Calculated properties

GGA-PBEsol predicts that N2OTi2 [No. 36] (uniaxially strained by +0.5% along [100]) has a strain energy of 0.126 meV/atom and a uniaxial stress (+ tensile, − compressive) of 0.547 GPa.

GGA-PBEsol gives Al4GaInN6 [No. 8] (uniaxially strained by -0.75% along [100]) a strain energy of 0.557 meV/atom and a uniaxial stress (+ tensile, − compressive) of -1.989 GPa.

MACE-MPA-0 (machine-learned potential) gives WMoCo6 [P-6m2] (-2% uniaxial strain along [11-20]) a strain energy of 5.893 meV/atom and a uniaxial stress (+ tensile, − compressive) of -8.309 GPa.

SevenNet-l3i5 (machine-learned potential) predicts that alpha′-Ag3In [No. 221] (ε_biax = +1% in the (110) plane) has a strain energy of 0.538 meV/atom and a mean in-plane stress (negative in compression) of 0.469 GPa.

PET-OMat-S (machine-learned potential) predicts that spinel MgS4Sc2 (ε_biax = +3% in the (001) plane) has a strain energy of 8.279 meV/atom and a mean in-plane stress (negative in compression) of 2.017 GPa.

DFT-LDA gives tetragonal GeO2 (uniaxially strained by +1.5% along [001]) a strain energy of 2.681 meV/atom and a uniaxial stress (+ tensile, − compressive) of 6.274 GPa.

SevenNet-0 (machine-learned potential) gives O5SnW [No. 6] (ε_biax = +1.5% in the (001) plane) a strain energy of 4.802 meV/atom and a mean in-plane stress (negative in compression) of 4.014 GPa.

SevenNet-l3i5 (machine-learned potential) gives MgO3Zn2 [No. 44] (+3% (001) biaxial strain, out-of-plane dimension fixed) a strain energy of 17.11 meV/atom and a mean in-plane stress (negative in compression) of 6.955 GPa.

PET-OMAD-S (machine-learned potential) predicts that Ga3Pd7 [No. 12] (ε_biax = -2% in the (001) plane) has a strain energy of 9.777 meV/atom and a mean in-plane stress (negative in compression) of -5.559 GPa.

EAM (force field) predicts that AuCuPd [P2/m] (+3.6% shear strain between [100] and [010]) (remark: doubtful: it relaxed to a cell whose proportions differ from the given one's by over 8%) has a strain energy of 2.645 meV/atom and a shear stress of 1.588 GPa.

MACE-MPA-0+D3(BJ) (machine-learned potential) gives CdTe2Zn [No. 8] (ε_biax = -1.5% in the (001) plane) a strain energy of 2.641 meV/atom and a mean in-plane stress (negative in compression) of -0.900 GPa.

r²SCAN predicts that tetragonal SiS2 [I-42d] (-0.8% biaxial strain in the (001) plane) has a strain energy of 0.391 meV/atom and a mean in-plane stress (negative in compression) of -0.194 GPa.

r²SCAN gives Y4Bi3Sb [Pm-3m] (+1.5% shear strain between [110] and [001]) a strain energy of 0.357 meV/atom and a shear stress of 0.237 GPa.

GGA-PBEsol predicts that In3As2Sb [P3m1] (+3.6% shear strain between [1-100] and [0001]) has a strain energy of 2.362 meV/atom and a shear stress of 0.693 GPa.

GFN1-xTB (tight binding) predicts that TiO2 [Pnma] (-1% biaxial strain in the (010) plane) (remark: doubtful: it relaxed to a cell whose proportions differ from the given one's by over 8%) has a strain energy of 0.694 meV/atom and a mean in-plane stress (negative in compression) of -0.349 GPa.

GFN1-xTB (tight binding) gives CNTi2 [No. 123] (ε_biax = +3% in the (001) plane) a strain energy of 22.99 meV/atom and a mean in-plane stress (negative in compression) of 11.89 GPa.

GGA-PBEsol predicts that CSi4Sn [No. 156] (ε_biax = -1.6% in the (0001) plane) (remark: doubtful) has a strain energy of 2.511 meV/atom.

rigid-ion Morse (force field) predicts that GeO8SiZn4 [No. 82] (under uniaxial strain of +2% in the [110] direction, other dimensions fixed) has a strain energy of 2.659 meV/atom and a uniaxial stress (+ tensile, − compressive) of 3.621 GPa.

GGA-PBE predicts that Ge3Si8Sn [No. 156] (under uniaxial strain of +2% in the [0001] direction, other dimensions fixed) has a strain energy of 4.371 meV/atom and a uniaxial stress (+ tensile, − compressive) of 3.142 GPa.

SCAN predicts that LaLuO3 [P3m1] (-2.4% biaxial strain in the (0001) plane, other dimensions held) has a strain energy of 21.32 meV/atom and a mean in-plane stress (negative in compression) of -10.37 GPa.

PBE+D3(BJ) predicts that BGaNP [No. 187] (+2.4% (0001) biaxial strain, out-of-plane dimension fixed) has a strain energy of 28.20 meV/atom and a mean in-plane stress (negative in compression) of 12.02 GPa.

GGA-PBE predicts that Ge3Si [No. 156] (-4.5% (0001) biaxial strain, out-of-plane dimension fixed) has a strain energy of 58.82 meV/atom and a mean in-plane stress (negative in compression) of -10.04 GPa.

PET-OMAD-S+D3(BJ) (machine-learned potential) gives LaLuSi2O7 [C2] (+6.75% shear strain between [100] and [010]) a strain energy of 7.498 meV/atom and a shear stress of 2.711 GPa.

PBE+D4 gives KZnP [P63/mmc] (-1% biaxial strain in the (0001) plane) a strain energy of 2.319 meV/atom and a mean in-plane stress (negative in compression) of -1.572 GPa.